Crystal, Space group, System, Method, Lowest optical phonon at the zone centre (negative if imaginary) [cm⁻¹]
monoclinic selenium oxydifluoride, No. 11, at 4 GPa, vdW-DF3-opt1, 90.32
tetragonal In4AlN5, No. 119, -, PET-OMAD-S (machine-learned potential), 78.20